First-principles data

compound; space group; case; functional; result
MgLaPd2Al; P4/nmm; (100) surface, 12.8 Å film; HISS; density of states within about 0.2 eV of the Fermi level 0.517 states/eV per atom
HCoOCl; P63mc; -; PBEsol; formation energy -0.74 eV per atom